When the gas-phase dissociative ionization e⁻ + Sn(OH)(acac) → Sn(OH) + acac⁺ (rearranged) + 2 e⁻ (acac: acetylacetonato) is calculated with B2GP-PLYP-D3(BJ)//ωB97X-D3(BJ) (remark: not checked against measurements), the thermochemical threshold energy at 0 K is 12.37 eV.
When dissociative electron attachment to gas-phase BFCl<sub>2</sub> yielding BFCl⁻ + Cl is calculated with PBE0-D3(BJ)//ωB97X-D3(BJ) (remark: not checked against measurements), the thermochemical threshold energy at 0 K is 3.92 eV.
When the gas-phase dissociative electron attachment e⁻ + i-C4H10 → iPr⁻ + CH3 (parent molecule: isobutane) is calculated with r²SCAN-D4//ωB97X-D3(BJ) (remark: not checked against measurements), the thermochemical threshold energy at 0 K is 3.70 eV.
We ran PBE0-D3(BJ)//ωB97X-D3(BJ) on the gas-phase dissociative ionization e⁻ + HfCl3(OPh) → HfCl2(OPh) + Cl⁺ + 2 e⁻ (remark: not checked against measurements) and found that its thermochemical threshold energy at 0 K is 18.21 eV.
When the gas-phase dissociative ionization e⁻ + GaBr3(CO) → GaBr3 + CO⁺ + 2 e⁻ is calculated with PBE0-D3(BJ)//ωB97X-D3(BJ) (remark: not checked against measurements), the thermochemical threshold energy at 0 K is 14.28 eV.
When the gas-phase ion-pair formation e⁻ + GaMeF → GaF⁺ + CH3⁻ + e⁻ is calculated with PBE0-D3(BJ)//ωB97X-D3(BJ) (remark: not checked against measurements), the thermochemical threshold energy at 0 K is 11.34 eV.
We ran CCSD(T)//ωB97X-D3(BJ) on the gas-phase dissociative ionization e⁻ + SFBr → SBr⁺ + F + 2 e⁻ (remark: not checked against measurements) and found that its thermochemical threshold energy at 0 K is 12.77 eV.
We ran B2GP-PLYP-D3(BJ)//ωB97X-D3(BJ) on the gas-phase ion-pair formation e⁻ + Ir(MeCp)(cod) → Ir(cod)⁺ + MeCp⁻ + e⁻ (cod: 1,5-cyclooctadiene) (remark: not checked against measurements) and found that its thermochemical threshold energy at 0 K is 9.36 eV.
We ran r²SCAN-D4//ωB97X-D3(BJ) on dissociative electron attachment to gas-phase TaClBr yielding TaBr⁻ + Cl (remark: not checked against measurements; includes a large, rough spin-orbit shift; a ground state's spin is unsure) and found that its thermochemical threshold energy at 0 K is 4.09 eV.
We ran r²SCAN-D4//ωB97X-D3(BJ) on the gas-phase dissociative electron attachment e⁻ + AsH2(OMe) → AsH(OMe) + H⁻ (remark: not checked against measurements) and found that its thermochemical threshold energy at 0 K is 2.20 eV.
We ran PBE0-D3(BJ)//ωB97X-D3(BJ) on the reaction GeH<sub>3</sub>(OH)(g) + e⁻ → GeH<sub>3</sub>⁺(g) + OH⁻(g) + e⁻ (remark: not checked against measurements) and found that its thermochemical threshold energy at 0 K is 10.52 eV.
We ran r²SCAN-D4//ωB97X-D3(BJ) on the EI fragmentation of gaseous Ag(N<sub>2</sub>) to Ag⁺ (Ag(N<sub>2</sub>) + e⁻ → Ag⁺ + N<sub>2</sub> + 2e⁻) (remark: not checked against measurements) and found that its thermochemical threshold energy at 0 K is 7.81 eV.
When the CO⁺ + CoF(CO) + 2e⁻ fragmentation channel of gas-phase CoF(CO)<sub>2</sub> under electron impact is calculated with B2GP-PLYP-D3(BJ)//ωB97X-D3(BJ) (remark: not checked against measurements; spin-contaminated), the thermochemical threshold energy at 0 K is 14.61 eV.
We ran ωB97M-V//ωB97X-D3(BJ) on the gas-phase dissociative ionization e⁻ + SnHEt → SnH⁺ + C2H5 + 2 e⁻ (remark: not checked against measurements) and found that its thermochemical threshold energy at 0 K is 9.37 eV.
We ran CCSD(T)//ωB97X-D3(BJ) on the gas-phase dissociative electron attachment e⁻ + NsBu2 → CH3CH2CHNCH(CH3)CH2CH3 + CH3⁻ (parent molecule: di-sec-butylaminyl radical) (remark: not checked against measurements) and found that its thermochemical threshold energy at 0 K is 0.72 eV.
When dissociative electron ionisation of an isolated AlCl(AsH<sub>3</sub>) molecule into AlCl⁺, neutral AsH<sub>3</sub> and 2 outgoing electrons is calculated with r²SCAN-D4//ωB97X-D3(BJ) (remark: not checked against measurements), the thermochemical threshold energy at 0 K is 9.07 eV.
When the gas-phase dissociative electron attachment e⁻ + SiH2(tBu) → SiH(tBu) + H⁻ is calculated with CCSD(T)//ωB97X-D3(BJ) (remark: not checked against measurements), the thermochemical threshold energy at 0 K is 2.18 eV.
When the gas-phase dissociative ionization e⁻ + n-C4H10 → CH3CHCH2CH3⁺ + H + 2 e⁻ (parent molecule: butane) is calculated with r²SCAN-D4//ωB97X-D3(BJ), the thermochemical threshold energy at 0 K is 11.16 eV.
When N<sub>2</sub>H<sub>4</sub>(g) + e⁻ → NH<sub>2</sub>⁻(g) + NH<sub>2</sub>(g) (parent molecule: hydrazine) is calculated with PBE0-D3(BJ)//ωB97X-D3(BJ) (remark: not checked against measurements), the thermochemical threshold energy at 0 K is 2.17 eV.
When the gas-phase reaction e + SnS → S⁺ + Sn + 2e is calculated with r²SCAN-D4//ωB97X-D3(BJ) (remark: not checked against measurements; an atom's spin-orbit lowering may be too small), the thermochemical threshold energy at 0 K is 15.29 eV.
When the gas-phase dissociative ionization e⁻ + SnMe3(NH2) → SnMe2(NH2) + CH3⁺ + 2 e⁻ is calculated with B2GP-PLYP-D3(BJ)//ωB97X-D3(BJ) (remark: not checked against measurements), the thermochemical threshold energy at 0 K is 12.57 eV.
We ran PBE0-D3(BJ)//ωB97X-D3(BJ) on the gas-phase ion-pair formation e⁻ + MgHEt → MgEt⁺ + H⁻ + e⁻ (remark: not checked against measurements) and found that its thermochemical threshold energy at 0 K is 8.64 eV.
We ran ωB97M-V//ωB97X-D3(BJ) on F-atom loss on electron ionization of gaseous HfF(NH<sub>2</sub>) (products: Hf(NH<sub>2</sub>)⁺ + F + 2 e⁻) (remark: not checked against measurements; the spin-orbit correction may lower a closed shell slightly too much; spin-contaminated) and found that its thermochemical threshold energy at 0 K is 13.09 eV.
When the H<sub>2</sub>O⁺ + SnCl<sub>2</sub> + 2e⁻ fragmentation channel of gas-phase SnCl<sub>2</sub>(OH<sub>2</sub>) under electron impact is calculated with PBE0-D3(BJ)//ωB97X-D3(BJ) (remark: not checked against measurements), the thermochemical threshold energy at 0 K is 13.04 eV.